## FeRh3 (space group Pm-3m)
PBE results
ΔH_f: -0.1 eV atom⁻¹

## Ba2LuNbO6 (space group R-3)
HSE06 results
ΔH_f: -3.2 eV atom⁻¹

## Sn3Zn2Sr4N8 (space group P-3m1, trigonal)
r2SCAN+rVV10 results
ΔH_f: -0.5 eV atom⁻¹

## Rb2Te (space group R-3)
r2SCAN+rVV10 results
ΔH_f: -1.1 eV atom⁻¹